Computed values

ZnBa2Se2F2 in No. 115, temperature: 300 K; r²SCAN; frequency below which heat is carried in 100 nm grains (50%) 64 cm-1; frequency below which heat is carried in 100 nm grains (90%) 197 cm-1
ZnCdMg14O16 in No. 123, temperature: 600 K; r²SCAN; frequency below which heat is carried in 100 nm grains (50%) 119 cm-1; frequency below which heat is carried in 100 nm grains (90%) 360 cm-1
AgSbTeO6 in P-31c, at 300 K; r²SCAN; frequency below which heat is carried in 100 nm grains (50%) 118 cm-1; frequency below which heat is carried in 100 nm grains (90%) 303 cm-1
NiKAsO4 in No. 148, temperature: 300 K; r2SCAN+U; frequency below which heat is carried in 100 nm grains (50%) 63 cm-1; frequency below which heat is carried in 100 nm grains (90%) 168 cm-1
Nb2SrO6 in No. 12, temperature: 600 K; r²SCAN; frequency below which heat is carried in 100 nm grains (50%) 88 cm-1; frequency below which heat is carried in 100 nm grains (90%) 569 cm-1
MnMg5Sb4 in No. 156, temperature: 300 K; r2SCAN+rVV10; frequency below which heat is carried in 100 nm grains (50%) 50 cm-1; frequency below which heat is carried in 100 nm grains (90%) 97 cm-1
Zn2Sr3P4 in No. 12, temperature: 300 K; r²SCAN; frequency below which heat is carried in 100 nm grains (50%) 65 cm-1; frequency below which heat is carried in 100 nm grains (90%) 150 cm-1
MnZnY2O6 in No. 14, temperature: 600 K; r2SCAN+U; frequency below which heat is carried in 100 nm grains (50%) 82 cm-1; frequency below which heat is carried in 100 nm grains (90%) 284 cm-1
InAgGeTe4 in No. 82, temperature: 600 K; r2SCAN+rVV10; frequency below which heat is carried in 100 nm grains (50%) 29 cm-1; frequency below which heat is carried in 100 nm grains (90%) 51 cm-1
NiBaF5 in No. 19, temperature: 300 K; r2SCAN+U; frequency below which heat is carried in 100 nm grains (50%) 49 cm-1; frequency below which heat is carried in 100 nm grains (90%) 106 cm-1
CrOSe in No. 12, temperature: 600 K; r²SCAN; frequency below which heat is carried in 100 nm grains (50%) 87 cm-1; frequency below which heat is carried in 100 nm grains (90%) 236 cm-1
BeP2O6 in No. 14, temperature: 300 K; r²SCAN; frequency below which heat is carried in 100 nm grains (50%) 126 cm-1; frequency below which heat is carried in 100 nm grains (90%) 444 cm-1
SnTi2CaO6 in No. 38, temperature: 300 K; r²SCAN; frequency below which heat is carried in 100 nm grains (50%) 87 cm-1; frequency below which heat is carried in 100 nm grains (90%) 395 cm-1
NbS2Br2 in No. 2, temperature: 600 K; r2SCAN+rVV10; frequency below which heat is carried in 100 nm grains (50%) 48 cm-1; frequency below which heat is carried in 100 nm grains (90%) 104 cm-1
PtNa2O3 in No. 70, temperature: 300 K; r²SCAN; frequency below which heat is carried in 100 nm grains (50%) 88 cm-1; frequency below which heat is carried in 100 nm grains (90%) 229 cm-1
beta-Y2NCl3, temperature: 600 K; r²SCAN; frequency below which heat is carried in 100 nm grains (50%) 63 cm-1; frequency below which heat is carried in 100 nm grains (90%) 212 cm-1